Simulation summary

Task: estimate the LAK with a full core hole on r²SCAN geometries result for an O atom (neighbours Ga at 1.75 Å (which has 3 O), In at 2.15 Å (5 O), In at 2.26 Å (7 O); 2.79 Å from the defect) at an O vacancy (charge +2; the missing O was bonded to 2 Ga; nearest metals Ga at 2.2 Å, Ga at 2.7 Å, Ga at 2.9 Å, In at 3.4 Å and In at 3.5 Å) in amorphous In-Ga oxide (In:Ga = 1:2) (1 eV broadening, energy scale calibrated to ZnO's measured peak) (remark: such values missed their lab check; a learned potential made the glass).
Answer: O K-edge XAS peak position (5th of 7 peaks) 540.2 eV, O K-edge XAS peak position (6th of 7 peaks) 543.5 eV and O K-edge XAS peak position (7th of 7 peaks) 546.5 eV

Task: estimate the r²SCAN with a full core hole result for an O atom (neighbours Zn at 1.91 Å (which has 4 O), Zn at 1.93 Å (4 O), Zn at 1.95 Å (4 O)) in amorphous ternary oxide containing gallium and zinc in a mole ratio of 1 to 5 (undefected host, quenched structure no. 7, broadening width 1 eV, energies corrected to reproduce the experimental peak in ZnO) (remark: such values missed their lab check; a learned potential made the glass).
Answer: O K-edge XAS peak position (5th of 5 peaks) 545.4 eV